Simulation summary

r²SCAN run on Si at the Σ3 (111)[1-10] symmetric tilt grain boundary in bcc Ta, substituting for Ta 2.5 Å from the boundary plane, one solute atom per 0.76 nm² (remark: this method missed its lab check) finished: E_seg relative to a substitutional site in bulk Ta (negative if bound) = -1.12 eV